First-principles data

At the RPBE//rev-vdW-DF2 level, the reaction AlCl3* → AlCl2* + Cl* on Al/Ni-terminated NiAl(110) precovered with 2.4 dmap per nm² (1.64 nm² cell, dmap: 1-dimethylamino-2-propoxide) (remark: the layer has a lower arrangement that the search missed; the saddle has no imaginary mode on a rigid slab; the layer rearranges into a higher form than its reference, and a lower one may exist; any barrier to entering the layer is left out) shows an Ea,app (from the gas-phase reactant) of -1.09 eV.
At the RPBE//rev-vdW-DF2 level, the reaction SiH2I2* → SiHI2* + H* on Ni/Si-terminated NiSi(111) precovered with 2.6 PF3 per nm² (1.16 nm² cell) (remark: the barrier may be too high, as the path starts above the reactants' lowest state; the layer rearranges into a higher form than its reference, and a lower one may exist; any barrier to entering the layer is left out) shows an Ea,app (from the gas-phase reactant) of 1.46 eV.
According to optB88-vdW//rev-vdW-DF2, the formation of CH3O* and H* from CH3OH* on the Rh(111) slab with Cp preadsorbed at a surface density of 1.9 nm⁻² (supercell area of 1.57 nm²) (remark: the same calculation in rev-vdW-DF2 missed its lab check on clean surfaces' barriers; any barrier to entering the layer is left out) has an Ea,app (from the gas-phase reactant) of 0.08 eV.
According to r2SCAN+rVV10//rev-vdW-DF2, the reaction N2O* → N2* + O* on Ir(111) precovered with 3.1 acac per nm² (1.61 nm² cell, acac: acetylacetonate) (remark: the same calculation in rev-vdW-DF2 missed its lab check on clean surfaces' barriers; the layer has a lower arrangement that the search missed; the search may have missed a lower arrangement of the layer) has an Ea,app (from the gas-phase reactant) of -1.05 eV.